r2SCAN+rVV10 predicts that a C atom (bonded to 3 H and N; C-N 1.45 Å; one of 9 alike) of intact adsorbed Ta(NMe2)5 on monoclinic HfO$_2$ (-111) surface after fluorination (18.3 × 10¹⁴ F atoms/cm²) (adsorbed at a surface density of 0.76 × 10¹⁴ per cm²) (remark: the surface is metastable, as it has a lower form; a bond of the surface opens) has a shortest C–H bond length of 1.09 Å, a maximum C–H bond length of 1.10 Å and a vertical distance above the highest heavy atom of the adsorbate-free surface of 5.1 Å. r2SCAN+rVV10 predicts that a C atom (bonded to 3 H and N; C-N 1.44 Å; one of 4 alike) of intact adsorbed Sn(NMe2)4 on bare W(110) (coverage 0.88 per nm²) (remark: at best metastable, as a reacted form is lower) has a shortest C–H bond length of 1.09 Å, a maximum C–H bond length of 1.11 Å and a vertical distance above the highest heavy atom of the adsorbate-free surface of 3.7 Å. r2SCAN+rVV10 gives a C atom (bonded to 2 H, O and C; one of 3 alike) of intact adsorbed (3-aminopropyl)triethoxysilane on dried a-SiO$_2$ with strained, exposed Si atoms and 1.4 free OH groups per nm² (adsorbed at a surface density of 0.69 × 10¹⁴ per cm²) (remark: one small patch, and a learned potential made the glass; the surface is metastable, as it has a lower form) a shortest C–H bond length of 1.09 Å, a maximum C–H bond length of 1.10 Å, a bond length d(C-O) of 1.43 Å, a C–C bond length of 1.51 Å and a vertical distance above the highest heavy atom of the adsorbate-free surface of 2.5 Å.